Q: What does DFT (r2SCAN) give for Cu substituting for Ni at the Σ5 (310)[001] symmetric tilt grain boundary in CsCl-type NiAl (most stable site, one solute atom per 0.78 nm²)?
A: The shortest Cu-Ni distance from the solute is 2.35 Å, the shortest Cu-Al distance from the solute is 2.48 Å and the Voronoi cell volume of the Cu solute is 13.1 Å^3.